First-principles data

[MS2] Ca2Hf3ZrIr4 (C222) (remark: doubtful: it includes the strain energy of another functional's geometry): mixing energy relative to CaHf2Ir2 and CaZr2Ir2 in the I4/mmm structure = 1.114 meV atom⁻¹
[MS2] Ca1 Hf1 Ir2 Zr1 (I-4m2) (remark: doubtful: it includes the strain energy of another functional's geometry): mixing energy relative to CaHf2Ir2 and CaZr2Ir2 in the I4/mmm structure = 2.184 meV atom⁻¹
[WC] Ca2 Hf1 Ir4 Zr3 (C222) (remark: doubtful: it includes the strain energy of another functional's geometry): mixing energy relative to CaHf2Ir2 and CaZr2Ir2 in the I4/mmm structure = 0.134 meV atom⁻¹